r²SCAN on r²SCAN+rVV10 geometries run on Al₂O₃ (amorphous, 7.2 surface OH per nm²), intact adsorbed AlEt3, surface coverage 0.90 nm⁻² (remark: one small patch, and a learned potential made the glass; the surface is metastable, as it has a lower form) finished: shift of the vacuum level by the adsorbate (relative to the adsorbate-free surface) = 0.60 eV
r²SCAN on r²SCAN+rVV10 geometries run on α-cristobalite SiO₂(101) surface with 4.9 single silanol groups per nm², adsorbed product of the step O-Hf(OMe)3* + H2S → O-Hf(OMe)2(SH)* + MeOH (earlier: Hf(OMe)4 monomer binds at O-H and loses OMe as MeOH), surface coverage 0.61 nm⁻² (remark: the product may have lower forms) finished: shift of the vacuum level by the adsorbate (relative to the adsorbate-free surface) = -0.28 eV
r²SCAN on r²SCAN+rVV10 geometries run on Si(100)-(2×1) with the dangling bond of every dimer atom saturated by one F, reacted HfCl4 (split into Cl3FHf (with F from the slab, on F) and Cl (on Si)), surface coverage 0.85 nm⁻² (remark: other products may be lower) finished: shift of the vacuum level by the adsorbate (relative to the adsorbate-free surface) = 0.15 eV